Computed values

Mo$_{3}$Nb$_{2}$Ta (110) (space group P4/mmm, No. 123) (9.0 Å film) was studied in DFT-HSE06, where its electronic density of states near the Fermi level (within about 0.2 eV) equals 0.718 states/eV per atom.
Within vdW-DF3-opt1, AuIn$_{3}$Zr$_{4}$ (110) (space group P4/mmm, No. 123) (11.0 Å film) is found to have an electronic density of states near the Fermi level (within about 0.2 eV) of 0.952 states/eV per atom.
A (001)-oriented slab of Al$_{2}$Cr (about 12 Å thick, with Mg for the outermost Al) was studied in DFT-HSE06, where its electronic density of states near the Fermi level (within about 0.2 eV) equals 0.387 states/eV per atom, its spin polarization around the Fermi energy equals -17.62 % and its max. atomic spin moment m$_{s}$ equals 3.664 μ_B.
Within DFT-HSE06, AgAl$_{4}$Ge$_{2}$La (10-10) (space group R-3m, No. 166) (3.7 Å film) is found to have an electronic density of states near the Fermi level (within about 0.2 eV) of 0.458 states/eV per atom.
A (100)-oriented slab of Ag$_{3}$Au$_{8}$ (about 13 Å thick ({510} on the underlying cubic axes), with Hg for the outermost Au) was studied in HISS, where its electronic density of states near the Fermi level (within about 0.2 eV) equals 0.201 states/eV per atom.
Within BEEF-vdW, CoMo$_{3}$Ni$_{2}$Si$_{3}$ (100) (space group Imm2, No. 44) (7.4 Å film) is found to have an electronic density of states near the Fermi level (within about 0.2 eV) of 0.851 states/eV per atom.
CoCu (0001) (space group R-3m, No. 166) (16.4 Å film) was studied in DFT-PBEsol, where its electronic density of states near the Fermi level (within about 0.2 eV) equals 0.594 states/eV per atom, its spin polarization around the Fermi energy equals -42.52 % and its max. atomic spin moment m$_{s}$ equals 1.641 μ_B.
Sc$_{2}$Se (100) (space group Pnma, No. 62) (14.4 Å film) was studied in vdW-DF3-opt1, where its electronic density of states near the Fermi level (within about 0.2 eV) equals 1.102 states/eV per atom.
The (001) surface of MgAgBi (space group P4/nmm) (13.7 Å film) was studied in DFT (LDA), where its electronic density of states near the Fermi level (within about 0.2 eV) equals 0.222 states/eV per atom.
Within BEEF-vdW, a (110) film of NbNi2Sn (about 11 Å thick, with Pb for the outermost Sn) is found to have an electronic density of states near the Fermi level (within about 0.2 eV) of 0.546 states/eV per atom.
Within DFT-r2SCAN, the (110) surface of MgTaPt2 (space group P4/mmm) (6.1 Å film) (remark: doubtful) is found to have an electronic density of states near the Fermi level (within about 0.2 eV) of 0.561 states/eV per atom.
The (10-11) surface of Ta2Mo5 (space group R-3m) (3.8 Å film) was studied in HSE12s, where its electronic density of states near the Fermi level (within about 0.2 eV) equals 0.933 states/eV per atom.